Calculated properties

1. CrAu5 (Cmmm): PBEsol lattice parameter a 4.088 Å, b-axis lattice constant 12.26 Å, cell parameter along the c axis 4.037 Å, theoretical density 17.02 g/cc, mean nearest-neighbour (NN) spacing 2.844 Å, min. Au–1NN distance 2.842 Å
2. Ag3TeSe4 (Cmmm, #65), -0.5% uniaxial strain along [001]: r2SCAN lattice parameter a 7.954 Å, b-axis lattice constant 7.890 Å, cell parameter along the c axis 5.613 Å, theoretical density 7.233 g/cc, mean nearest-neighbour (NN) spacing 2.800 Å, min. Te–1NN distance 2.801 Å
3. FePdS2 (P-6m2, #187), at 16 GPa: PBEsol lattice parameter a 2.906 Å, theoretical density 7.146 g/cc, min. Pd–1NN distance 2.210 Å, longest Pd–neighbour distance in the first coordination sphere 2.210 Å, ΔV/V -10.48 %
4. Pd7PbP2 (I4/mmm, #139), -1.2% biaxial strain in the (001) plane: r2SCAN lattice parameter a 3.952 Å, cell parameter along the c axis 20.17 Å, theoretical density 10.69 g/cc, mean nearest-neighbour (NN) spacing 2.484 Å, min. Pb–1NN distance 2.794 Å, longest Pb–neighbour distance in the first coordination sphere 2.967 Å